Computed values

amorphous InGaO_x (In/Ga = 2/1), In atom (bonded to 6 O at 2.06 to 2.37 Å) (the higher in coupling of 2 such), defect-free, quenched sample 4; LAK on r²SCAN geometries (remark: such values missed their lab check, which had only other elements; a learned potential made the glass); ¹¹⁵In C_Q 305 MHz
thermal ALD of NiAl on Al/Ni-terminated NiAl(110) from Ni(dmap)2, then Al(CH3CH(CH2)CH3)3, doses: 10 Pa for 2 s then 100 Pa for 10 s, with 5 s purges, dmap: 1-dimethylamino-2-propoxide; a mean-field microkinetic model on r²SCAN+rVV10//rev-vdW-DF2 (worse than guessing on published processes) (remark: this model missed its lab check; growth from the precursor alone may be false; the model has no sink for the precursor's carbon, so any that stays limits growth; no growth of NiAl, with solid C favoured; that may be false, as this functional puts deposition too far uphill; not yet steady); net GPC (Al, 300 °C) 0.00 atoms/nm²; net GPC (Ni, 300 °C) 0.00 atoms/nm²
dissociation of MoO<sub>2</sub>(acac)2* into MoO(acac)2* and O* on Mo(321) predosed with 5.4 Si per nm², 1.67 nm² cell, acac: acetylacetonate; harmonic transition-state theory on RPBE//rev-vdW-DF2 (remark: may be too fast, as any rise to the separated fragments isn't counted); log10 of the forward rate constant in s⁻¹ at 200 °C 11.0; log10 of the forward rate constant in s⁻¹ at 300 °C 11.2; log10 of the forward rate constant in s⁻¹ at 400 °C 11.4; log₁₀ of the surface reaction probability per collision from the gas phase at 300 °C 0.0
β-Ga2O3 [C2/m], F on O's site next to Zn on Ga's site, in its lowest form at each charge; HSEsol (remark: the supercell may bias an open shell's anisotropy; not checked against measurements); dΔE_f/dε for (001) in-plane biaxial strain (positive in tension), q = +1, ε<sub>F</sub> = 0 at the VBM -127 meV/%; slope of defect formation energy vs. tensile strain, uniaxial stress along [100], charge +1, Fermi level at the valence band edge -49 meV/%
Pd<sub>2</sub>Si [P-62m, hexagonal], diffusion of interstitial carbon, at the highest saddle for diffusion along [001], C next to 1 Si and 4 Pd, host Si displaced off the lattice sites; r²SCAN; q<sub>Bader</sub>(C) -1.20 e; Bader atomic volume of carbon 10.0 Å^3
amorphous In-Zn oxide (In:Zn = 1:1), O atom (of those within 4 Å) whose 1s level changes most at an O vacancy (charge +2); r²SCAN ΔSCF (remark: not checked against measurements; a learned potential made the glass; without the cell's charged background, about 0.2 eV higher per unit of positive charge; some sites aren't minima in HSE06; some sites include a lasting rearrangement of the glass); O 1s XPS binding-energy shift from the element's mean in the defect-free film (32-site average) 0.36 eV; lowest of 32 site-resolved oxygen 1s binding-energy shifts, with the oxygen mean in the defect-free film taken as zero -0.66 eV; highest O 1s core-level shift among 32 sites, relative to the mean O 1s binding energy of the defect-free film 1.23 eV; average O 1s binding energy of the 9 sites bonded to 2 In and 2 Zn minus the average for O in the defect-free film 0.31 eV; O 1s core-level shift (CLS) averaged over the 4 sites with 3 In as bonded neighbours and referenced to the mean O binding energy in the defect-free film 0.18 eV; average O 1s binding energy of the 8 sites bonded to 3 In and 1 Zn minus the average for O in the defect-free film 0.48 eV
CH<sub>3</sub>O on the (0001) surface of ruthenium precovered with 2.9 CH<sub>2</sub>CHCH<sub>2</sub> species per nm², 1.02 nm² cell; rev-vdW-DF2; minimum bond length from adsorbed-species oxygen to surface ruthenium 2.14 Å; length of the C–H bond in the adsorbed state 1.10 Å; length of the C–O bond in the adsorbed state 1.43 Å
amorphous InZnO_x (In/Zn = 2/1), 12 O atoms (those within 4 Å of the defect) at an O vacancy holding one H (charge +1; as H on metal; the missing O was bonded to 3 In; nearest metals In at 1.7 Å, In at 2.0 Å, In at 3.3 Å, Zn at 3.5 Å and In at 3.6 Å); r²SCAN (remark: not checked against measurements; a learned potential made the glass; includes a lasting rearrangement of the glass; without the cell's charged background, about 0.2 eV higher per unit of positive charge); average initial-state O 1s BE shift vs. the same atoms in the defect-free cell -0.17 eV
the gas-phase protolysis Ti(N(CH3)2)4 + CH3CH(CH3)OH → Ti(CH3CH(CH3)O)(N(CH3)2)3 + HN(CH3)2; PW6B95-D3(BJ)//ωB97X-D3(BJ) (remark: the same calculation in ωB97M-V missed its lab check on activation energies); enthalpy of the singlet transition state relative to the separated reactants at 298 K -10.1 kJ/mol
stepped Ag(100) surface with a single Mg adatom at a close-packed step; transition-state theory on PBEsol with r²SCAN+rVV10's prefactor (remark: the same calculation in r2SCAN+rVV10 missed its lab check on barriers); per-path rate constant for adatom hopping on the terrace at 25 °C 1.1e+06 s⁻¹; per-path rate constant for adatom hopping on the terrace at 100 °C 2.4e+07 s⁻¹; per-path rate constant for adatom hopping on the terrace at 250 °C 7.9e+08 s⁻¹; per-path rate constant for adatom hopping on the terrace at 400 °C 5.5e+09 s⁻¹
m-O<sub>2</sub>Zr, (La<sub>Zr</sub>–N<sub>O</sub>) defect complex, charge +1, spin 1/2, on the O site with 3 Zr at a mean 2.09 Å, about C1 symmetry; HSE; total spin population on the La atoms 0.00 electrons; total spin population on the N atoms 0.77 electrons; total spin population on the O atoms 0.22 electrons; total spin population on the Zr atoms 0.01 electrons
Ge(110) with a monolayer of H (one on each outermost Ge atom), etch step (*Ge)GeF3 + H2O(g) → *GeH + GeF3(OH)(g) (H2O breaking the last Ge-Ge back bond; once the site has reacted with 2 HF), 1.36 nm² cell; r²SCAN+rVV10 (remark: may include the relief of strain in an etched pit; other bonds change too); change in outward dipole moment per cell after the reaction step and removal of any gaseous product, relative to the surface before the step 0.38 e Å
β-ZrF<sub>4</sub>(100) with one extra ZrF<sub>4</sub> unit, reaction ZrI3* + F* + SiI4(g) → ZrI4* + SiFI3(g) at the added Zr atom (originally bonded to 6 F), 1.54 nm² cell; HSE06-D3(BJ)//r²SCAN+rVV10 (remark: not checked against measurements); energy change on ligand uptake 0.18 eV
amorphous GaZnO_x (Ga/Zn = 5/1), O atom (bonded to 3 Ga; 3.81 Å from the defect) at an O vacancy holding one H (charge -1; as H on metal; the missing O was bonded to 2 Ga and 2 Zn; nearest metals Zn at 1.6 Å, Ga at 1.8 Å, Ga at 2.1 Å, Zn at 2.2 Å and Ga at 3.2 Å); LAK on r²SCAN geometries (remark: such values missed their lab check; a learned potential made the glass; metals trap two of the electrons); ¹⁷O quadrupolar coupling constant C_Q 5.30 MHz
GaN, (Li<sub>Ga</sub>–Sc<sub>Ga</sub>) defect complex, net spin 1 μB at charge -1 and 0 μB at charge -2; HSE06 + one-dimensional multiphonon theory (remark: other routes probably dominate; depends on where the coupling is taken; such values missed their lab check badly, and real capture can be far faster); electron capture cross-section σ<sub>n</sub> at 300 K via direct multiphonon emission, defect charge q = -1 before capture 1.3e-23 cm²; electron capture cross-section σ<sub>n</sub> at 450 K via direct multiphonon emission, defect charge q = -1 before capture 1.6e-22 cm²; direct multiphonon electron capture coefficient at 300 K for the defect in charge state -1 3.5e-16 cm³/s; E<sub>a</sub> of the electron capture cross section around 300 K, defect initially in charge state -1 0.15 eV
[Ge(C<sub>2</sub>H<sub>3</sub>O<sub>2</sub>)<sub>2</sub>(OH)<sub>4</sub>]²⁻(aq), octahedral, singlet, ligand bound by 2 carboxyl O; ligand, in any protonation state: acetate; ωB97M-V/SMD//B3LYP-D4 with no outer waters; WBI(Ge–O_carboxyl) 0.36; minimum germanium–hydroxide Wiberg bond index 0.60; largest Ge–hydroxide Wiberg bond order 0.65
an O vacancy near the interface of amorphous HfO2 on amorphous Al2O3, 1.9 Å into the amorphous HfO2 from interface 1; HISS (remark: one site in one model; a metastable level in HSE06; the same calculation in HSE06 missed its lab check); +1/0 trap level above the valence band edge of amorphous HfO<sub>2</sub> 4.50 eV; 0/-1 trap level above the valence band edge of amorphous HfO<sub>2</sub> 5.22 eV; -1/-2 trap level above the valence band edge of amorphous HfO<sub>2</sub> 5.06 eV
missing O atom with H added, near the boundary of amorphous HfO<sub>2</sub> on amorphous SiO<sub>2</sub>, 1.5 Å into the amorphous SiO2 from interface 1; HSE (remark: one site in one model; this method missed its lab check); isotropic 177Hf hyperfine parameter at the most spin-polarized atom in charge state 0 367.0 MHz
hydroxylated monoclinic HfO<sub>2</sub>(-111) surface carrying 2.3 terminal and 2.3 bridging OH per nm², modified by 0.8 added HCl per nm², recoil ejection of H2O from the surface, kick along the outward normal to the group H2O as a whole, which has 1 O-Hf bond to the surface and whose O lies 0.59 Å below the highest atom, 1.31 nm² cell at 0 K, one trajectory after a recoil of 1.709 eV; r²SCAN molecular dynamics (remark: may be off, as the trajectory didn't conserve energy well); largest displacement of any substrate atom when the H<sub>2</sub>O fragment breaks free of the surface 0.53 Å
SiO<sub>2</sub> on polar-face GaN, Ga atom (bonded to 3 N at 1.96 to 2.00 Å; 0.0 Å from the defect's centre; 0.7 Å into the GaN from the interface at the Ga face (0001) of GaN) at a Ga dangling bond (backed by three N) (charge 0; spin moment 1 μB; 0.7 Å into the GaN from the interface at the Ga face (0001) of GaN) in a stack; HSE06 ΔSCF (remark: atoms' shifts narrowly missed their lab check; one small model of the interface; the mean of any spin-split line); Ga 2p BE shift vs. the same atom without the defect 0.13 eV
hydroxylated bixbyite In<sub>2</sub>O<sub>3</sub>(111) surface with 3.4 bridging OH groups per nm², Al atom (in AlCl2; bonded to 2 Cl, and to 2 O of the surface) of the adsorbed product of the step O-H* + AlCl3 → O-AlCl2* + HCl, coverage 0.56 per nm²; HSE06 ΔSCF on r²SCAN+rVV10 geometries (remark: not checked against measurements; the product may have lower forms); Al 2p3/2 core-level shift with respect to Al bound to 3 Cl atoms in gaseous AlCl<sub>3</sub> -3.94 eV
wet-chemical oxidation of the Ge-Si bond in SiGe (GeH<sub>2</sub>(OH)-SiH<sub>3</sub> cluster) by F⁻-containing aqueous H<sub>2</sub>O<sub>2</sub>, 3 further explicit waters, etchant at 1 mol/L, its parts already together, multistep oxidation; r²SCAN-D4/SMD//B3LYP-D4 (remark: this method missed its lab check; the change with temperature is unreliable; ωB97M-V's barriers for Ge and SiGe are far above those from measured etch rates); log10 of the reaction rate per bond in 1/s from the Eyring equation at 80 °C with the preassociated etchant complex at 1 M 2.8
bare tetragonal SrTiO3(001), SrO-ended, ordered monolayer of the phosphonic acid C10H6F17O3P (R-PO(OH)2 → RPO3H* + H*, R = 1H,1H,2H,2H-perfluorodecyl, H* on a surface anion), 3.3 molecules per nm², 1 per cell; rev-vdW-DF2 (remark: not checked against measurements; protons moved, so the layer isn't quite the equation's product; includes a rearrangement of the surface); grafting energy per molecule from the vapour onto the ungrafted surface (favourable when negative) -3.65 eV; reaction energy per unit area relative to the uncoated surface and gas-phase molecules (negative = favorable) -12.0 eV/nm²
amorphous In-Zn oxide (In:Zn = 1:2), In atom (with a share of the trapped electrons; neighbours O at 2.11, 2.15, 2.26 and 2.31 Å; nearest metal In at 2.86 Å; 4.88 Å from the defect) at interstitial H (charge -1; as a hydroxyl; nearest metals Zn at 2.2 Å, Zn at 2.2 Å, Zn at 2.6 Å, In at 2.7 Å and In at 2.9 Å); r²SCAN ΔSCF (remark: not checked against measurements; a learned potential made the glass; it may ionize in a larger cell; metals trap two of the electrons, and in HSE06 such forms are almost never as stable as charge +1; without the cell's charged background, about 0.2 eV higher per unit of positive charge); In 3d core-level shift (CLS) from the mean In binding energy in the pristine film -0.57 eV
amorphous Ga-Zn oxide (Ga:Zn = 2:1), Ga atom (bonded to 4 O at 1.80 to 1.88 Å) (the higher in coupling of 2 such), defect-free, quenched sample 4; LAK on r²SCAN geometries (remark: such values missed their lab check; a learned potential made the glass); ⁷¹Ga quadrupolar coupling constant C_Q 11.9 MHz
adsorbed Al(CH<sub>3</sub>)<sub>2</sub>ClI → adsorbed Al(CH<sub>3</sub>)<sub>2</sub>Cl + adsorbed I on θ-CuAl<sub>2</sub>(101) with Al/Cu termination; rev-vdW-DF2 (remark: this method missed its lab check); E<sub>a</sub> from the adsorbed reactant 0.32 eV
(In, H) co-doped anatase TiO<sub>2</sub> (1 In_Ti + 1 H_i in 16 f.u.), lowest arrangement found, stress-free, space group Pm, the ideal anatase cell's axes a ≤ b, single domain at 0 K and fixed strain; GGA-PBEsol (remark: the same calculation in r2SCAN+rVV10 missed its lab check; the cell is polar, so this may be a frozen ferroelectric's response); ⟨ε<sub>s</sub>⟩ 60.9; static ε<sub>r</sub> (E ∥ a) 88.1; ε<sub>b</sub>(0) 66.2; ε<sub>c</sub>(0) 28.3
beta-N<sub>4</sub>Si<sub>3</sub>, (Ge<sub>Si</sub>–P<sub>Si</sub>) defect complex, net spin 1 μB at charge 0 and 0 μB at charge -1, in a metastable form at charge -1; HISS (remark: one charge is never the lowest (negative U); such values missed their lab check); ΔE<sub>rel</sub> at q = 0, initial geometry q = -1 1.75 eV; HR factor, q = 0, starting at the q = -1 geometry 40; effective vibrational energy ħΩ of the charge 0 state along the 0/-1 configuration coordinate 40 meV; ΔE<sub>rel</sub> at q = -1, initial geometry q = 0 1.40 eV; HR factor, q = -1, starting at the q = 0 geometry 32; effective vibrational energy ħΩ of the charge -1 state along the 0/-1 configuration coordinate 39 meV
a 5-atom Sb cluster on bare Si(100), with buckled dimers (p(2×2)), lowest form found, unreacted with the surface; r²SCAN+rVV10 (remark: this method missed its lab check); average energy per atom needed to remove all atoms of the cluster from the surface to vacuum as free atoms 3.42 eV; splitting energy into 3-atom + 2-atom adsorbed clusters -0.36 eV
amorphous In-Ga-Zn oxide (In:Ga:Zn = 1:3:2), O atom (of those within 4 Å) whose 1s level changes most at an O vacancy (charge 0); r²SCAN (remark: such values missed their lab check; a learned potential made the glass; some sites include a lasting rearrangement of the glass); size of the quadrupole coupling C_Q of ¹⁷O, mean over the 4 sites where it's bonded to 1 In, 2 Ga and 1 Zn 2.48 MHz; size of the quadrupole coupling C_Q of ¹⁷O, mean over the 3 sites where it's bonded to 1 In, 1 Ga and 1 Zn 5.08 MHz
Mo<sub>3</sub>Si [Pm-3n, cubic], diffusion of interstitial sulfur; r²SCAN+rVV10 on rescaled r²SCAN geometries (remark: not checked against measurements); migration barrier for 3D diffusion without ZPE correction 0.44 eV; E<sub>m</sub> for 3D diffusion (incl. r2SCAN ZPE) 0.42 eV
amorphous SiO<sub>2</sub> with a surface OH density of 4.1 nm⁻², band of the antisymmetric C-H stretch of CH3 bonded to C (2 modes per cell) at the reacting site before the step O-H* + O-Si(nPr)Cl2* → (O)2Si(nPr)Cl* + HCl (earlier: Si(nPr)Cl3 binds at O-H and loses Cl as HCl), 1.5 nm² cell; r²SCAN+rVV10 (remark: not checked against measurements; one small patch, and a learned potential made the glass); infrared intensity per cell for polarization perpendicular to the surface 9.7 km/mol